Calculated properties

[r2SCAN+rVV10] ordered AlSb₀.₅As₀.₅ in P4̄m2, Pd_Al center, atomically ordered alloy: nearest-neighbour distance dNN of Pd (neighbour: As), charge +1 = 2.44 Å, off-center displacement of Pd (charge state +1) = 0.35 Å, nearest-neighbour distance dNN of Pd (neighbour: As), charge 0 = 2.48 Å, off-center displacement of Pd (charge state 0) = 0.25 Å